Calculated properties

We ran r2SCAN meta-GGA on Hf₈Al(001) surface (I4/mmm, no. 139) (8.5 Å slab) and found that its electronic density of states near the Fermi level (within about 0.2 eV) is 1.041 states/eV per atom.
We ran GGA-PBEsol on the (11-20) surface of BaSrZn2Sn2 (P-3m1) (9.2 Å film) and found that its electronic density of states near the Fermi level (within about 0.2 eV) is 0.227 states/eV per atom.
When Mn₃B₄ (Immm, no. 71) is calculated with GGA-PBEsol, the electronic density of states near the Fermi level (within about 0.2 eV) is 0.627 states/eV per atom, the electron spin polarization in an energy window around E_F is 18.02 % and the maximum site-projected spin moment is 1.572 μB. In experiments on it, the ordered moment is 0.44 μB (orthorhombic, for Mn, 4.2 K, Mn II site).
When YIr₂O₆(112̄0) surface (P3̄1m, no. 162) (10.4 Å slab) is calculated with GGA-PBEsol (remark: not the ground state), the electronic density of states near the Fermi level (within about 0.2 eV) is 0.450 states/eV per atom.